Computed values

Q: What does mBJ give for Li5HF4 (R-3m) (+4.5% biaxial strain in the (0001) plane, other dimensions held)?
A: The hole mass (harmonic mean over directions) is 3.106 m_e.

Q: What does N12 give for sodium zinc aluminum selenide (NaZn₂AlSe₄) (Aem2) (remark: doubtful)?
A: The hole mass (harmonic mean over directions) is 0.803 m_e.

Q: What does PBEsol give for indium aluminum arsenide (InAl₂As₃) (Cm) (Cm-ordered)?
A: The hole mass (harmonic mean over directions) is 0.162 m_e, the median energy of the optical transitions is 3.948 eV and the energy relative to the Cc order is 8.150 meV/atom.

Task: estimate the PBEsol+SOC result for Li2AlGaSe4 (I-4).
Answer: hole mass (harmonic mean over directions) 0.472 m_e

Task: estimate the BLYP result for Cu₂CdSiS₄ (I4̄2m).
Answer: hole mass (harmonic mean over directions) 0.488 m_e

Task: estimate the r2SCAN result for the Hf-Mn-Ir-Sn compound HfMnIrSn (F4̄3m).
Answer: hole mass (harmonic mean over directions) 0.284 m_e, shear modulus (Hill average) 112.3 GPa, Young's modulus (Hill average) 286.1 GPa, elastic constant C11 348.1 GPa and elastic constant C12 141.5 GPa

Q: What does mTASK give for InAl₅NAs₅ (Pmm2)?
A: The hole mass (harmonic mean over directions) is 0.385 m_e.

Task: estimate the r2SCAN+rVV10 result for monoclinic MgWO₄ ((001) in-plane biaxial strain of -0.5%) (remark: doubtful).
Answer: hole mass (harmonic mean over directions) 3.922 m_e

Q: What does mBJ give for Hg₃ZnS₃Te (Pm)?
A: The hole mass (harmonic mean over directions) is 0.295 m_e and the median energy of the optical transitions is 4.776 eV.

Q: What does r2SCAN give for a two-dimensional crystal of GeBiSbSe₄ (remark: doubtful)?
A: The hole mass (harmonic mean over directions) is 0.534 m_e.

Q: What does LDA give for C₇H₆ClNO₂ (P1̄) (at p = 1.5 GPa)?
A: The hole mass (harmonic mean over directions) is 2.371 m_e.

Q: What does rVV10 give for C₁₂O₁₂Ru₄S₄ (I4̄3m) (at p = 1.5 GPa) (remark: doubtful)?
A: The hole mass (harmonic mean over directions) is 4.639 m_e.

Q: What does WC give for lithium silver indium chloride (LiAg₂InCl₆) (R3) (with the lattice vectors of LiAg₂BiCl₆) (remark: doubtful)?
A: The hole mass (harmonic mean over directions) is 2.607 m_e.

Q: What does SCAN give for Cd₂PbSe₂Te (P3m1)?
A: The hole mass (harmonic mean over directions) is 0.430 m_e and the median energy of the optical transitions is 3.965 eV.

Task: estimate the PBEsol result for Cd5Mg2Se2Te5 (R3m).
Answer: hole mass (harmonic mean over directions) 0.239 m_e

Q: What does r2SCAN+D3(BJ) give for C₁₂H₉NOS₂ (P2₁/c) (remark: doubtful: the cell isn't fully relaxed)?
A: The hole mass (harmonic mean over directions) is 1.934 m_e.

Task: estimate the r2SCAN+D3(BJ) result for N (C2/m) (at p = 1.5 GPa) (remark: doubtful).
Answer: hole mass (harmonic mean over directions) 3.660 m_e

Task: estimate the HSE06+D3 result for Al₄Se₄BrClI₂ (P1) (with the lattice vectors of Al₄Te₄BrClI₂) (remark: doubtful).
Answer: hole mass (harmonic mean over directions) 1.061 m_e

Task: estimate the PBEsol result for lutetium bismuth oxide (Lu₂Bi₄O₉) (C2/m) (remark: doubtful).
Answer: hole mass (harmonic mean over directions) 2.895 m_e

Task: estimate the r2SCAN result for barium strontium aluminum oxide (BaSrAl₄O₈) (P3̄1m).
Answer: hole mass (harmonic mean over directions) 2.356 m_e

Task: estimate the r2SCAN+D3(BJ) result for gallium oxide (Ga₂O₃) (Pnma).
Answer: hole mass (harmonic mean over directions) 2.936 m_e

Task: estimate the HSE06+D3(BJ) result for C₄O₆ (P2₁/c) (remark: doubtful).
Answer: hole mass (harmonic mean over directions) 4.620 m_e

Task: estimate the PBEsol result for Sr2TaNbN2O4 (P4cc).
Answer: hole mass (harmonic mean over directions) 0.507 m_e and energy relative to the I4 order -1.387 meV/atom

Task: estimate the r2SCAN+D3(BJ) result for barium indium oxide (Ba₂In₂O₅) (Ima2) (under uniaxial strain of +2% in the [010] direction) (remark: doubtful).
Answer: hole mass (harmonic mean over directions) 0.761 m_e

Task: estimate the HSE06 result for strontium scandium oxide (Sr₂Sc₂O₅) (P4/mmm) (under uniaxial strain of -3% in the [100] direction) (remark: doubtful).
Answer: hole mass (harmonic mean over directions) 1.127 m_e

Q: What does PBEsol give for Pb₇STe₆ (C2/m) ((001) in-plane biaxial strain of +0.5%) (remark: doubtful)?
A: The hole mass (harmonic mean over directions) is 0.111 m_e.

Q: What does r2SCAN+D3(BJ) give for C₅H₄N₂O₃Se₂ (P1̄)?
A: The hole mass (harmonic mean over directions) is 2.232 m_e.

Task: estimate the r2SCAN result for AuScTe2 (I-42d).
Answer: hole mass (harmonic mean over directions) 1.038 m_e

Q: What does PBEsol give for magnesium nickel oxide (Mg₂NiO₃) (Immm) (remark: doubtful)?
A: The hole mass (harmonic mean over directions) is 1.472 m_e.

Q: What does r2SCAN+D3(BJ) give for potassium indium fluoride (KInF₃) (R3)?
A: The hole mass (harmonic mean over directions) is 2.362 m_e.

Task: estimate the r2SCAN+SOC result for InAl4P2As3 (I-4m2).
Answer: hole mass (harmonic mean over directions) 0.298 m_e

Q: What does AK13 give for MgZn₅S₄Se₂ (P3m1)?
A: The hole mass (harmonic mean over directions) is 0.609 m_e.